First-principles data

When ordered La3AsTe1.5S0.5 in No. 12 is calculated with r2SCAN+rVV10, the heat of formation is -1.98 eV atom⁻¹.
When Ni2Sn2Sr in No. 70 is calculated with r2SCAN, the heat of formation is -0.39 eV atom⁻¹.
We ran r2SCAN on VAu3 in P4/mmm and found that its heat of formation is -0.14 eV atom⁻¹.
When GaSnZn11 in No. 12 is calculated with r2SCAN, the heat of formation is 0.10 eV atom⁻¹.
When In3IrY4 in No. 123 is calculated with r2SCAN, the heat of formation is -0.69 eV atom⁻¹.
When MnNiZn in No. 44 is calculated with r2SCAN, the heat of formation is -0.22 eV atom⁻¹.
We ran r2SCAN on Al2NiSi in No. 62 and found that its heat of formation is -0.29 eV atom⁻¹.
We ran r2SCAN on MgScZn3 in No. 63 and found that its heat of formation is -0.28 eV atom⁻¹.
We ran r2SCAN+U on Ba3Pu2O7 in C2/m and found that its heat of formation is -3.27 eV atom⁻¹.
When F6Sr2Zn in No. 64 is calculated with r2SCAN, the heat of formation is -3.66 eV atom⁻¹.
When GaMg5Rh6 in No. 71 is calculated with r2SCAN, the heat of formation is -0.56 eV atom⁻¹.
We ran r2SCAN+rVV10 on AuBiSn2 in No. 63 and found that its heat of formation is -0.01 eV atom⁻¹.
We ran r2SCAN+rVV10 on La4PS2Sn in No. 10 and found that its heat of formation is -1.88 eV atom⁻¹.
When B2NbTi in No. 38 is calculated with r2SCAN, the heat of formation is -0.88 eV atom⁻¹.
When InSn2Se4 in I-42d is calculated with r2SCAN+rVV10, the heat of formation is -0.47 eV atom⁻¹.
We ran r2SCAN on Zr2GaN in R3m and found that its heat of formation is -1.24 eV atom⁻¹.
We ran r2SCAN on Fe2Hf4In3Sn2 in No. 10 and found that its heat of formation is -0.24 eV atom⁻¹.
We ran r2SCAN on Na2CdSnO4 in P2/m and found that its heat of formation is -1.73 eV atom⁻¹.
When AgGe2NiSr in No. 119 is calculated with r2SCAN, the heat of formation is -0.34 eV atom⁻¹.
When PuS6Sb2Tl3 in No. 2 is calculated with r2SCAN+rVV10, the heat of formation is -0.76 eV atom⁻¹.
We ran r2SCAN on Y8GeSe3S4 in R-3m and found that its heat of formation is -2.06 eV atom⁻¹.
When MgIn15Sn4 in P4/mmm is calculated with r2SCAN, the heat of formation is 0.04 eV atom⁻¹.
We ran r2SCAN+rVV10 on Te in No. 65 and found that its heat of formation is 0.12 eV atom⁻¹. Measurements on Te (amorphous) find a formation enthalpy of 2.7 kcal/mol (298 K).
When Ba2O6UY in No. 87 is calculated with r2SCAN+U, the heat of formation is -3.60 eV atom⁻¹.
When Ru2Se2Y7 in No. 44 is calculated with r2SCAN, the heat of formation is -0.92 eV atom⁻¹.
When C15H15AsMoO3Si in No. 2 is calculated with r2SCAN+rVV10, the heat of formation is -0.17 eV atom⁻¹.
We ran r2SCAN on Cu3Sr2Zn5 in No. 115 and found that its heat of formation is -0.14 eV atom⁻¹.
When CoPY in No. 194 is calculated with r2SCAN, the heat of formation is -1.08 eV atom⁻¹.
When BiMnO6Pa in No. 149 is calculated with r2SCAN+U, the heat of formation is -2.38 eV atom⁻¹.
When Ga2K2O7Sb2 in No. 164 is calculated with r2SCAN, the heat of formation is -1.85 eV atom⁻¹.
When ClDyO4W in No. 12 is calculated with r2SCAN, the heat of formation is -2.85 eV atom⁻¹.
When AsGeIr2La in No. 129 is calculated with r2SCAN, the heat of formation is -0.91 eV atom⁻¹.